Computed values

Calculations on VH (space group Cccm) with DFT (r2SCAN) yield an electronic density of states near the Fermi level (within about 0.2 eV) of 0.298 states/eV per atom, a Fermi-surface average of vF of 4.524 10⁵ m/s, a Voigt–Reuss–Hill shear modulus of 71.02 GPa, a VRH-averaged elastic modulus E of 189.9 GPa, a polycrystalline Poisson's ratio ν (Hill average) of 0.337 and an isotropic aggregate VP of 7.266 km s⁻¹.
With MS0, we obtain for tetragonal W3Mo5 (space group P-4m2) (remark: doubtful: the average over energy may be far from the value at the Fermi level itself, and can even change the other way) an electronic density of states near the Fermi level (within about 0.2 eV) of 0.507 states/eV per atom.